Computed values

Compound; Case; Functional; Remark; Electric quadrupole coupling constant C_Q of the O-17 nucleus [MHz]; Quadrupole asymmetry parameter η
a-InZnO (In:Zn = 2:1); O atom (bonded to 4 In at 2.05 to 2.23 Å), pristine, quenched model 5; DFT (r2SCAN); "such values missed their lab check; a learned potential made the glass"; -1.90; 0.73